First-principles data

Compound; System; Theory; Remark; d(S–H) [Å]; d(S–C) [Å]; Accepted H-bond length (H···acceptor, O donor) [Å]; H···O distance as donor D in D–H···O [Å]; Height along the surface normal, measured from the adsorbate-free slab's topmost heavy atom [Å]
dimerized Si(100) (2×1) fully covered by OH/H pairs, one per dimer, with the OH groups in line along one side of the row; "S atom (in a molecule with no bond to the surface; bonded to H and C; accepting an H bond from O, donating an H bond to O) of intact adsorbed HexSH, surface coverage 0.85 nm⁻²"; r²SCAN+rVV10; the surface is metastable, as it has a lower form; 1.35; 1.83; 2.20; 2.18; 2.3